BiSb3Si6S18 [P3] by GGA-PBEsol (remark: doubtful: the cell and its end members may not have kept one structure) => ΔE_mix vs. P63/m Bi₂Si₃S₉ and P63/m Sb₂Si₃S₉ 0.728 meV atom⁻¹
Bi3 S18 Sb1 Si6 [#143] by DFT-LDA (remark: doubtful: it includes the strain energy of another functional's geometry) => ΔE_mix vs. P63/m Bi₂Si₃S₉ and P63/m Sb₂Si₃S₉ 0.946 meV atom⁻¹